Computed values

InSnSb [I4mm] was studied in DFT-PBEsol, where its c44 equals 18.00 GPa.
ZrTiFe7 intermetallic [Cm, no. 8] was studied in DFT-PBEsol, where its calculated E_gap equals 0.0 eV.
MnCo7 intermetallic [Fm-3m, no. 225] (+0.5% biaxial strain in the (110) plane) was studied in DFT-PBEsol (remark: doubtful), where its net spin moment equals 1.7 Bohr magnetons per atom.
BaGeAs2O8 [C2/m, no. 12] (+0.8% biaxial strain in the (001) plane) was studied in DFT-PBEsol, where its calculated Eg (direct) equals 2.900 eV.
Within HISS, HfZr2S2Te3Se [P1, no. 1] (Cm order with 31% unlike pairs) (remark: doubtful: it includes the strain energy of another functional's geometry) is found to have a configurational energy relative to the ordered Cm structure containing 44% unlike pairs of -3.215 meV/atom.
Fe5Co4Pt [P4/mmm] (+3.6% uniaxial strain along [001]) was studied in DFT-PBEsol, where its volume per atom equals 12 Å³ per atom.
Sr3RuFe2Se9 (strontium ruthenium iron selenide) [P-3m1, no. 164] was studied in DFT-r2SCAN (remark: doubtful), where its volume per atom equals 24 Å³ per atom.
Within r2SCAN+D3(BJ)-ATM+SOC, Sc4SnBiTe2 [P2/m] is found to have an electronic density of states near the Fermi level (within about 0.2 eV) of 0.349 states/eV per atom.
Within DFT (LDA), VSnPtSe6 (vanadium tin platinum selenide) [Cm, no. 8] (spins ferromagnetic) is found to have an electronic density of states near the Fermi level (within about 0.4 eV) of 0.560 states/eV per atom, a spin polarization near the Fermi level of 44.93 % and a largest atomic spin magnetic moment of 1.232 μ_B.
In4NAsBi2 [P3m1, no. 156] was studied in DFT-r2SCAN, where its volume per atom equals 29 Å³ per atom.
Within DFT-r2SCAN, Rb2K2MgP2 (rubidium potassium magnesium phosphide) [R-3m, no. 166] is found to have a calculated Eg (direct) of 0.980 eV.
Within LC-ωPBE, ordered In0.25Ga0.75Sb0.25As0.75 [P1, no. 1] (on the lattice of InAl3SbAs3) is found to have a calculated E_gap of 4.9 eV.
Within r2SCAN+rVV10, W2Ru5Cu [Amm2] is found to have a volume per atom of 14 Å³ per atom.
Cd7BeS6Se2 [P3m1, no. 156] (+1% biaxial strain in the (11-20) plane) was studied in DFT-HSE06, where its volume per atom equals 25 Å³ per atom.
MnPt2Se6 (manganese platinum selenide) [C2/m, no. 12] (spins alternating (001) planes) was studied in rev-vdW-DF2, where its volume per atom equals 22 Å³ per atom.
Within PET-OMat-S (machine-learned potential), FePt3Ni3 intermetallic [R3m, no. 160] is found to have an isotropic shear modulus μ (Hill approximation) of 81.28 GPa, a Young's modulus E in the Hill approximation of 215.7 GPa, a c11 of 348.8 GPa, a c12 of 155.9 GPa, a c13 of 133.3 GPa and a c33 of 331.5 GPa.